Calculated properties

## MnKRbCl$_{5}$ [P4/mmm]
r2SCAN+U results
heat of formation: -1.8 eV per atom

## LuCs$_{3}$Br$_{6}$ [P2$_{1}$/c]
HSE06 hybrid DFT results
computed band-gap energy: 5.7 eV

## TeOBrCl$_{3}$ [P1]
optB86b-vdW results
heat of formation: -0.6 eV per atom

## SnPuAsP [P4/nmm]
DFT (PBE) results
heat of formation: -0.5 eV per atom

## WFeO$_{4}$Cl [P4/nmm]
r2SCAN meta-GGA results
computed direct gap E$_{g}$^dir: 2.01 eV

## Pt$_{3}$Ni$_{3}$Ge$_{2}$Si [P$\bar{6}$2m], spin polarization neglected
r2SCAN meta-GGA results
computed band-gap energy: 0.0 eV

## Cr$_{2}$O$_{5}$ [C2/c]
r2SCAN meta-GGA results
max. atomic moment: 1.64 μB
magnetization: 0.00 T
absolute value of the spin polarization at E$_{F}$: 0.0 %
FM stabilisation energy against the most favourable competing order: -8.1 meV per magnetic atom

## FeBa$_{2}$N$_{3}$ [Cmce], double counting: following, kelvin: 600
PBEsol+DMFT at 600 K results
DMFT magnetic-ion character of the band-edge states (lesser of the two edge values, 0 if there is no gap or a broad band defines it): 0.0 %
DMFT lasting moment m averaged over the Fe sites: 1.6 μB

## Ni$_{3}$Cu$_{2}$O$_{5}$ [C2/m]
PBE+U results
max. atomic moment: 1.67 μB
magnetization: 0.00 T
FM stabilisation energy against the most favourable competing order: -13 meV per magnetic atom

## ZnBeS2 [F-43m]
HSE06 hybrid DFT results
computed direct gap E$_{g}$^dir: 3.71 eV

## CeAsTe [Pnma]
DFT (PBE) results
max. atomic moment: 0.79 μB
magnetization: 0.00 T
absolute value of the spin polarization at E$_{F}$: 0.0 %
FM stabilisation energy against the most favourable competing order: -2 meV per magnetic atom

## Cd$_{2}$KCsF$_{6}$ [Pmc2$_{1}$]
r2SCAN+rVV10 results
computed band-gap energy: 4.0 eV